Calculated properties

Compound, Space group, Case, Theory, Remark, Result
monoclinic HfO₂, -, "complex formed by a F interstitial defect and a H interstitial defect, charge -1, spin 1/2, about C1 symmetry, nucleus: Hf with 7 O at 2.07 to 2.25 Å, 3.19 Å from the atom with the most spin", r²SCAN on HSE06 geometries, this charge is never the stable one, net spin on the atom (in its Voronoi cell) 0.152 electrons
4H-SiC, -, "complex formed by a P atom occupying a Si lattice site and a C-site vacancy, 4H polytype, charge 0, spin 1/2, on the quasi-cubic site of C and the quasi-cubic site of Si, about Cs symmetry, nucleus: Si with 3 C at 1.89 to 1.98 Å, 3.01 Å from the atom with the most spin, mean of 2 alike", hybrid DFT (HSE06), -, net spin on the atom (in its Voronoi cell) 0.093 electrons; net s spin on the atom (in its PAW sphere) 0.005 electrons; net p spin on the atom (in its PAW sphere) 0.015 electrons; net d spin on the atom (in its PAW sphere) 0.013 electrons
Si, -, "Ni substitutional, charge +1, spin 1/2, about C3v symmetry, nucleus: Si with 4 Si at 2.36 Å, 7.64 Å from the atom with the most spin, mean of 3 alike", PBEsol on HSE06 geometries, sensitive to the k-mesh, net spin on the atom (in its Voronoi cell) 0.010 electrons
tetragonal rutile SnO₂, -, "complex formed by a F atom occupying an O lattice site and a Sn-site vacancy, charge -2, spin 1/2, about C1 symmetry, nucleus: Sn with 6 O at 1.97 to 2.10 Å, 5.05 Å from the atom with the most spin", PBEsol on HSE06 geometries, -, net spin on the atom (in its Voronoi cell) -0.001 electrons
zinc-blende SiGe, F-43m, "P on Si's site next to a vacancy of Si, an ordered alloy, charge 0, spin 1/2, about C1 symmetry, nucleus: Si with 4 Ge at 2.40 to 2.41 Å, 2.41 Å from the atom with the most spin", DD-PBE0 on HSE06 geometries, the ground state is unsure, net spin on the atom (in its Voronoi cell) 0.047 electrons
sinoite (Si₂N₂O), -, "Ti atom occupying a Si lattice site, charge -1, spin 1/2, about C1 symmetry, nucleus: Si with 1 O at 1.63 Å and 3 N at 1.67 to 1.74 Å, 3.23 Å from the atom with the most spin", hybrid DFT (HSE06), -, net spin on the atom (in its Voronoi cell) 0.006 electrons; net s spin on the atom (in its PAW sphere) 0.003 electrons; net p spin on the atom (in its PAW sphere) 0.003 electrons; net d spin on the atom (in its PAW sphere) 0.001 electrons
α-quartz SiO2, P3221, "C on O's site next to Ga on Si's site, charge -1, spin 1, about C1 symmetry, nucleus: Si with 3 O at 1.62 to 1.63 Å and 1 C at 1.77 Å, 1.77 Å from the atom with the most spin", r²SCAN on HSE06 geometries, -, net spin on the atom (in its Voronoi cell) 0.063 electrons
monoclinic Ga₂O₃, -, "complex formed by a F atom occupying an O lattice site and a Ga-site vacancy, charge 0, spin 1, on the Ga site with 4 O at a mean 1.84 Å and the O site with 3 Ga at a mean 1.91 Å, about C1 symmetry, nucleus: O with 3 Ga at 1.86 to 2.01 Å, 4.91 Å from the atom with the most spin", r²SCAN on HSE06 geometries, -, net spin on the atom (in its Voronoi cell) 0.473 electrons
β-Si₃N₄, P6₃/m, "complex formed by a Ge atom occupying a Si lattice site and a N-site vacancy, charge 0, spin 1/2, on the N site with 3 Si at a mean 1.73 Å, about Cs symmetry, nucleus: Si with 3 N at 1.71 to 1.73 Å, 3.25 Å from the atom with the most spin", PBEsol on HSE06 geometries, -, net spin on the atom (in its Voronoi cell) 0.217 electrons
zircon-type HfSiO₄, -, "Si-site vacancy, charge 0, spin 1, about C1 symmetry, nucleus: Hf with 8 O at 1.97 to 2.36 Å, 4.19 Å from the atom with the most spin", hybrid DFT (HSE06), "a lower, rearranged state exists; the state is in doubt", net spin on the atom (in its Voronoi cell) 0.003 electrons; net p spin on the atom (in its PAW sphere) 0.001 electrons; net d spin on the atom (in its PAW sphere) 0.003 electrons
ZnO, -, "Fe atom occupying a Zn lattice site, charge +1, spin 5/2, about C3v symmetry, nucleus: Fe with 4 O at 1.89 to 1.90 Å, part of the defect and with the most spin", r²SCAN on HSE06 geometries, -, net spin on the atom (in its Voronoi cell) 4.084 electrons
ordered Hf₀.₅Zr₀.₅O₂, Pc, "N atom occupying an O lattice site, polar orthorhombic phase, Hf and Zr in alternate (001) planes, charge +2, spin 1/2, on the O site with 2 Hf and 1 Zr at a mean 2.11 Å, about C1 symmetry, nucleus: Hf with 6 O at 1.99 to 2.29 Å and 1 N at 2.10 Å, 2.1 Å from the atom with the most spin", PBEsol on HSE06 geometries, -, net spin on the atom (in its Voronoi cell) 0.004 electrons
hexagonal La₂O₃, -, "Al atom occupying a La lattice site, charge -1, spin 1/2, about Cs symmetry, nucleus: La with 7 O at 2.37 to 2.83 Å, 3.9 Å from the atom with the most spin", PBEsol on HSE06 geometries, the cell is far too small for this state, net spin on the atom (in its Voronoi cell) 0.058 electrons